Calculated properties

Formula, Symmetry, Theory, Electron effective mass in the ab plane [mₑ], Effective mass of electrons along the crystallographic c axis [mₑ]
KCdSeF, P63mc, r2SCAN+rVV10, 0.18, 0.62